Calculations on W2SiP (space group P4mm) with r2SCAN+rVV10 yield an average volume per atom of 13.8 A^3/atom.
Calculations on AsHfP (space group #129) with r²SCAN yield an electronic density of states near the Fermi level (within about 0.2 eV) of 0.327 states/eV per atom, a direction-averaged ωp of 5.108 eV, a free-carrier plasma energy in the ab plane of 6.022 eV, an ωp ∥ c of 2.399 eV, a direction-averaged ρλ of 14.58 10⁻¹⁶ Ω m² and a basal-plane ρλ of 10.76 10⁻¹⁶ Ω m².
With r2SCAN+SOC, we obtain for HfMoN6Ti4 (space group #123) an electronic density of states near the Fermi level (within about 0.4 eV) of 0.472 states/eV per atom.
With PBEsol, we obtain for CaCu2Sn2 (space group #12) a Debye temperature (elastic) of 263.1 K.
With rMS-RPBEl, we obtain for Li2GaAlSe4 (space group I-42m) a calculated electronic band gap of 2.00 eV.
Calculations on AlGa4Sb6Tl (space group #156) with PET-OMAD-S (machine-learned potential) yield a GH of 22.96 GPa, an aggregate Young's modulus Y (VRH) of 59.02 GPa, a C11 of 79.72 GPa, a C12 of 30.33 GPa, a C13 of 25.60 GPa and a C33 of 90.16 GPa.
Calculations on Ti3NbMoGe3 (space group P4mm) with SevenNet-l3i5 (machine-learned potential) (remark: doubtful: it relaxed to a cell whose proportions differ from the given one's by over 8%) yield a C44 of 48.25 GPa, a polycrystalline Poisson's ratio ν (Hill average) of 0.385, a longitudinal wave velocity of the polycrystalline aggregate of 4.487 km/s, a transverse elastic wave velocity in the polycrystal of 1.944 km/s and a Debye temperature (elastic) of 257.7 K.
Calculations on LiO8Ta3 (space group #8) with r²SCAN yield a mean separation ⟨d⟩ between tantalum and its 5 closest neighbors of 1.961 angstrom.
With r²SCAN, we obtain for C3N6Sc2 (space group #12) a lowest optical-branch frequency at the BZ center (negative for an imaginary mode) of 158.0 cm⁻¹, an isotropic average of the lattice thermal conductivity tensor at 300 K of 10.00 W/(m K) and an orientation-averaged phonon thermal conductivity at 300 K for isotopically pure material of 10.01 W/(m K).
Calculations on MoRu2Ti3 (space group #65) with BEEF-vdW yield an E_form of -0.53 eV atom⁻¹.
Calculations on Cd4HgSe2Te3 (space group #160) with HISS yield an average volume per atom of 32.2 A^3/atom.
Calculations on BiGaMg2O6 (space group #146) with SevenNet-l3i5 (machine-learned potential) yield an E_form of -1.82 eV atom⁻¹.
Calculations on Ba2AlTaO6 (space group Fm-3m) (at 4 GPa) with PBEsol yield a low-frequency dielectric constant of 20.7.
Calculations on Cd2SSe3Zn2 (space group #156) with r²SCAN yield a hole effective mass (harmonic mean over directions) of 0.365 m₀.
With r2SCAN+rVV10, we obtain for stannite-type CuMn2InSe4 (space group I-42m) (-0.75% biaxial strain in the (001) plane) a calculated electronic band gap of 1.22 eV.
With LDA, we obtain for AgCuLa2Si2 (space group #187) an E_form of -0.58 eV atom⁻¹.
With LDA, we obtain for AsAt3 (space group #148) (at 3 GPa) an average volume per atom of 33.9 A^3/atom.
Calculations on Ag8HfMg2Ti (space group #71) with PET-OMAD-S (machine-learned potential) yield an incompressibility of 105 GPa.
Calculations on KMg4As3 (space group R-3m) with r²SCAN yield a hole effective mass (harmonic mean over directions) of 0.362 m₀.
Calculations on Ag2Se3Sn (space group #44) with PBEsol yield a Debye temperature (elastic) of 163.5 K.
Calculations on CdF6Rb2Zn (space group #225) with r²SCAN yield an isotropic average of the lattice thermal conductivity tensor at 300 K of 1.946 W/(m K) and an orientation-averaged phonon thermal conductivity at 300 K for isotopically pure material of 1.952 W/(m K).
Calculations on As2Ta (space group #181) with LDA yield an average volume per atom of 16.2 A^3/atom.
With MACE-MPA-0 (machine-learned potential), we obtain for Al2GaN3 (space group #71) (biaxially strained by -1.5% in the (010) plane) an average volume per atom of 8.7 A^3/atom.
With r²SCAN, we obtain for As2OTiZr (space group #12) (remark: without LO-TO splitting) a highest phonon wavenumber at q = 0 (without LO–TO splitting) of 589 cm⁻¹.